When the removal of one surface atom as IrF6(g) on clean Ir(100) surface after uptake of 10.2 F atoms/nm² (1.18 nm² cell) is calculated with rev-vdW-DF2//r²SCAN+rVV10 (remark: not checked against measurements; an upper bound), the removal energy of the most easily removed site found, with surface species providing any ligands is 5.36 eV. When the clean Nb(110) surface after uptake of 1.1 F atoms/nm² (0.92 nm² cell) is calculated with r²SCAN+rVV10 (remark: this method missed its lab check on level shifts), the work function Φ is 4.62 eV and the change in surface work function compared with the surface before modification is -0.07 eV. When the etch step (*O)2SiF2 + Cl(g) → (*O)SiClF2 + *O• (Cl• breaking the Si-O back bond, from the Si side) on a-SiO2 surface, F surface density 4.1 nm⁻² (at a site where one Si atom starts bonded to F at 1.56, F at 1.58, O at 1.60, O at 1.61 Å, 1.45 nm² cell) is calculated with transition-state theory on HSE06-D3(BJ)//r²SCAN+rVV10 with a ωB97M-V cluster correction (remark: r2SCAN+rVV10 missed its lab check on barriers; a lower path may exist; one patch of a glass that a learned potential made; one site of one small amorphous model; semilocal DFT tends to lower or remove radicals' barriers; the surface is metastable, as it has a lower form), the log10(k/s⁻¹) from the adsorbed state at 25 °C is -19.9 and the log10(k/s⁻¹) from the adsorbed state at 250 °C is -6.1. We ran DFT-HSE06 on C on O's site next to Si on Hf's site in monoclinic HfO2 (space group P21/c) (on the O site with 4 Hf neighbours at a mean 2.20 Å, net spin 0 μB at charge +2 and 1 μB at charge +1, in a metastable form at charge +2) (remark: it has rearranged away from the named sites; one charge is never the lowest (negative U); such energies were too low in their lab check) and found that its classical (Franck-Condon) emission energy for radiative electron capture at charge +2 is 2.07 eV and its vertical absorption energy for exciting an electron from the defect at charge +1 to the conduction band is 4.58 eV. When B on the Mg site next to Al on the Mg site in magnesium oxide (space group Fm-3m, cubic) (charge +2, Cs symmetry, local vibrational mode: the 2nd highest of 4) is calculated with HSE06 at r²SCAN's lattice (remark: its lab check passed, but had no case like this), the harmonic frequency calculated in the 78-atom host supercell with one k-point is 1178 1/cm. When one B atom captured by the Mo monovacancy in trimolybdenum silicide (space group Pm-3n, cubic) (B next to 2 Si and 6 Mo, including the vacancy's formation, B taken from α-rhombohedral B, removed Mo referred to the pure element) is calculated with DFT-r2SCAN (remark: not checked against measurements), the energy of solution ΔE_sol (ZPE not included) is 2.36 eV. We ran HSE06 ΔSCF on HSE06+D3(BJ) geometries on an S atom (bonded to 3 Mo at 2.39 Å; 3.1 Å from the defect's centre; 1.5 Å into the monolayer MoS2 from the interface) at an O dangling bond (backed by two Al) (charge -1; 1.1 Å into the amorphous Al2O3 from the interface) in a stack of a-Al2O3-coated MoS2 monolayer (remark: atoms' shifts narrowly missed their lab check; one small model of the interface; includes a wider rearrangement of the stack) and found that its EB(S 2p, with defect) − EB(S 2p, same atom without defect) is -0.30 eV. When a bilayer of GaSe-type Ga2SSe (Se-Ga-Ga-S from the bottom) on GaS in AbbA CbbC stacking (sites lettered from the bottom, anions in capitals, strained to a common lattice) is calculated with DFT (LDA) (remark: not checked against measurements), the valence band edge referenced to the upper vacuum level is -6.089 eV and the conduction band minimum relative to the top vacuum level is -4.297 eV. When a single Pd atom adsorbed on Ru(0001) is calculated with r²SCAN+rVV10 (remark: this method missed its lab check on barriers; the program warned about an electronic state), the adatom migration barrier for hopping in the most favorable direction is 0.164 eV. We ran HISS on As on the Te site in cubic cadmium telluride (net spin 1 μB at charge 0 and 0 μB at charge -1) (remark: one charge is never the lowest (negative U); such values missed their lab check) and found that its energy of the effective phonon mode at charge 0, 1D configuration coordinate for the 0/-1 transition is 8 meV, its ΔE_rel at q = -1, initial geometry q = 0 is 0.54 eV, its Huang–Rhys factor S for relaxation in charge state -1 from the geometry of charge state 0 is 32, its energy of the effective phonon mode at charge -1, 1D configuration coordinate for the 0/-1 transition is 16 meV and its emission FWHM at 0 K for electron capture in charge state 0 is 0.22 eV. When a Zn vacancy defect next to S on the O site in zincite (zinc oxide) (charge +1, spin 1/2, about C1 symmetry, nucleus: Zn with 3 O at 1.92 to 1.93 Å and 1 S at 2.69 Å, 2.69 Å from the atom with the most spin) is calculated with r²SCAN on HSE06 geometries, the ⁶⁷Zn quadrupolar coupling constant CQ is 44.1 MHz and the integrated spin magnetization in the atom's Voronoi volume is 0.059 electrons. When a Ga vacancy defect next to Sc on the Ga site in wurtzite gallium nitride (space group P63mc, hexagonal) (charge -1, spin 1, about Cs symmetry, nucleus: Sc with 4 N at 1.97 to 2.16 Å, part of the defect, 4.56 Å from the atom with the most spin) is calculated with DD-PBE0 on HSE06 geometries, the integrated spin magnetization in the atom's Voronoi volume is 0.004 electrons.